| Compound | Symmetry | Case | Method | Remark | Result | observed |
|---|---|---|---|---|---|---|
| orthorhombic GeSi5W3 | Fmm2, #42 | Al substituting for Si (next to 3 Ge, 2 Si and 5 W), 1 of 15 replaced | PBEsol | - | unit-cell parameter a 4.556 angstrom; b 13.67 angstrom; unit-cell edge length c 7.913 angstrom; average distance from the dopant site to its 10 nearest neighbors 2.651 angstrom; relative change in mean atomic volume 0.555 % | - |
| hexagonal ordered W0.5Mo0.5Te2 | P-6m2, #187 | (0001) biaxial strain, ε_∥ = -1.6% | LDA | - | calculated largest gap near E_F 0.656 eV; calculated HOMO-LUMO energy gap ΔE_HL 0.656 eV | - |
| monoclinic PS3Zn | C2/m, #12 | freestanding sheet, 2 monolayers | PBE+D3(BJ) | - | electron affinity χ 3.8 eV | - |
| chalcopyrite AgInSe2(110) surface | I-42d, #122 | film thickness 4.3 Å | PBE+D3 | - | calculated minimum direct energy gap 2.171 eV | bulk AgInSe2 (chalcopyrite, I-42d): band gap = 1.24 eV (direct) |
| CrB-type BNi(001) surface | - | film thickness 10.4 Å | PBEsol | - | surface energy σ 2.8 J m⁻² | - |
| argutite (GeO2) | - | (001)-oriented surface, film thickness 11.6 Å | PBE+D3(BJ) | - | ionisation energy 6.7 eV | - |
| ZnSe | I-4m2 | neutral Se vacancy, under -1% of biaxial strain in the (001) plane, 32-atom cell, Se-rich | revPBE+D3(BJ) | doubtful: it includes the strain energy of another functional's geometry | E_f 3.9 eV | - |
| monoclinic AuCoSb4(110) surface | P2/m, #10 | film thickness 6.3 Å | SevenNet-0 (machine-learned potential) | - | surface energy σ 0.3 J m⁻² | - |
| rhombohedral NiPdSi4 | R-3m, #166 | neutral C interstitial defect, supercell size: 24 atoms, reference: pure elements | r²SCAN | doubtful: it includes the strain energy of another functional's geometry | E_f 2.6 eV | - |
| hexagonal ordered W0.8Mo0.2N | P-6m2, #187 | O substituting for N (site 1 of 3), 1 of 20 replaced | PBEsol | - | average DOS within approximately ±0.4 eV of the Fermi level 0.519 states/eV per atom | - |
| zinc-blende MgSe | F-43m | I substituting for Se, 12.5% I | r²SCAN | - | calculated largest gap near E_F 1.855 eV; calculated HOMO-LUMO energy gap ΔE_HL 0.000 eV | undoped MgSe (zinc blende, F-43m): band gap = 4.05 eV (300 K) |
| Li2VO2F | - | (100) film, about 9 Å thick (on the ordered crystal's own axes), with Ni for the outermost V | PBEsol | - | nearest-neighbor distance averaged over all atoms 1.816 angstrom; out-of-plane distance between the outermost atoms 9.514 angstrom; distance from a substituted site to the nearest host atom in the film 1.745 angstrom | - |
| orthorhombic InN3ScY(010) surface | Imm2, #44 | film thickness 4.7 Å | r²SCAN | - | nearest-neighbor distance averaged over all atoms 2.253 angstrom; separation of the film's two opposite outermost atomic planes 2.590 angstrom; separation of the closest pair of atoms 2.159 angstrom | - |
| orthorhombic GeSiTi(110) surface | F222, #22 | film thickness 8.4 Å | optB86b-vdW | doubtful: it includes the strain energy of another functional's geometry | surface energy σ 2.1 J m⁻² | - |
| orthorhombic N3NbTiZr(010) surface | Imm2, #44 | film thickness 8.9 Å | PBE | - | nearest-neighbor distance averaged over all atoms 2.142 angstrom; separation of the film's two opposite outermost atomic planes 6.840 angstrom; separation of the closest pair of atoms 2.084 angstrom | - |
| monoclinic ordered InP0.2As0.6Sb0.2 | Cm, #8 | - | r²SCAN | - | calculated HOMO-LUMO energy gap ΔE_HL 0.037 eV | - |
| tetragonal ordered Ba0.5Sr0.5O(110) surface | P4/mmm, #123 | film thickness 10.7 Å | PBEsol | - | ionisation energy 3.1 eV | - |
| triclinic ordered Sn0.5Ge0.5P2O7 | P1, #1 | - | PBEsol | - | calculated largest gap near E_F 3.854 eV; calculated HOMO-LUMO energy gap ΔE_HL 3.854 eV | - |
| lonsdaleite (C) | P63/mmc, #194 | As on a lattice site, 1 of 72 replaced | PBE | - | calculated largest gap near E_F 2.949 eV; calculated HOMO-LUMO energy gap ΔE_HL 0.000 eV | undoped C (diamond): band gap = 5.47 eV (near room temperature) |
| monoclinic B3Ga2N2P3 | Cm, #8 | - | PBEsol | - | enthalpy of formation -0.3 eV/atom | - |
| cubic ordered Hf0.75Zr0.25N | Pm-3m, #221 | - | PBE | - | unit-cell parameter a 4.549 angstrom; theoretical density 12.04 g/cm3; nearest-neighbor distance averaged over all atoms 2.275 angstrom; average distance between Zr and its 6 nearest neighbours 2.275 angstrom | - |
| Th2SeS5 | Pm | - | r2SCAN+D3(BJ) | - | enthalpy of formation -1.8 eV/atom | - |
| rucklidgeite (Bi2PbTe4) | - | - | LDA | - | volume 33 Å^3/atom | - |
| monoclinic Mo2TaW2 | C2/m, #12 | - | PET-OMat-S (machine-learned potential) | - | min. optical phonon freq. at Γ (imag. as negative) 125.2 cm^-1 | - |